Simulation summary

amorphous In-Zn mixed oxide with a molar In-to-Zn ratio of 1:5, O atom (bonded to 1 In and 3 Zn at 1.97 to 2.13 Å) (the lower in coupling of 2 such), defect-free, melt-quenched sample 6
functional: LAK on r2SCAN geometries
remark: such values missed their lab check; a learned potential made the glass
¹⁷O quadrupolar coupling constant C_Q: 1.93 MHz

a single W adatom at a close-packed step of Ir(100)
functional: RPBE
remark: the same calculation in r2SCAN+rVV10 missed its lab check on metal adatoms; the adatom is metastable, as it's lower once it enters or rearranges the surface
step-foot adsorption energy, E_ads = E(slab+atom) − E(slab) − E(atom): -7.643 eV

reaction SiH3CH3* → CH3* + SiH3* on Ni-terminated δ-Ni2Si(100) (axes b < a < c) precovered with 2.9 CH2CHCH2 per nm², periodic surface cell of 1.05 square nanometres
functional: r2SCAN+rVV10//rev-vdW-DF2
remark: the same calculation in rev-vdW-DF2 missed its lab check on clean surfaces' barriers; the barrier may be too high, as the path starts above the reactants' lowest state; the layer rearranges into a higher form than its reference, and a lower one may exist; an earlier saddle may be higher
transition-state energy relative to the gas-phase reactant: -0.10 eV

pristine Pd(111), O atom (in OH; bonded to H, and to 3 Pd of the surface) of the adsorbed product of the step H2O → OH* + H* (H2O dissociates at a bond to H), adsorbate coverage of 0.95 per nm²
functional: RPBE ΔSCF on r2SCAN+rVV10 geometries
remark: not checked against measurements; the product may have lower forms
shift in O 1s core ionisation energy (binding energy plus adsorbate-free surface work function) relative to oxygen attached to 2 H in H₂O gas: -4.27 eV

Si-Si bond cleavage in Si(SiH₃)₂(OH)-SiH₃ (a cluster model of silicon) by NH₃ in aqueous solution, 3 extra explicit H2O, [etchant] = 1 M, associative pathway
functional: r2SCAN-D4/SMD//B3LYP-D4
remark: this method missed its lab check; the change with temperature is unreliable; rough, as its top isn't a saddle
log10 of the pseudo-first-order Eyring rate constant per bond in s⁻¹ at 80 °C and 1 mol/L etchant: -6.3

N₂ on fluorinated anatase TiO₂(101), 5.2 terminal + 5.2 bridging F per nm², non-dissociative adsorption, θ = 0.86 nm⁻²
functional: rev-vdW-DF2//r2SCAN+rVV10
remark: not checked against measurements
adsorption energy (negative if bound): -0.10 eV

alpha-cristobalite SiO₂ (101) surface carrying 4.9 × 10¹⁴ single silanols/cm², band of the rock of CH3 bonded to Al (mixed with the motion of the slab's own bonds; the higher in wavenumber of 2 such; 2 modes per cell) at the reacting site after the step Hf-O-H* + AlMe3 → Hf-O-AlMe2* + CH4 (earlier: HfCl4 binds at O-H and loses Cl as HCl, then H2O replaces the grafted group's Cl with OH, releasing HCl (three times)), slab model with a cell area of 1.6 nm²
functional: r2SCAN+rVV10
remark: such values missed their lab check in r2SCAN+rVV10; the product may have lower forms; less sure, as it couples to atoms that were held
ω_harm (intensity-weighted mean): 718 1/cm

TaN (Fm-3m), free-standing 1.91 nm thick (111) film, 15 atomic layers, both faces Ta-terminated
functional: PBEsol on rescaled r2SCAN geometries
remark: this method missed its lab check on elements' work functions
work function Φ: 5.03 eV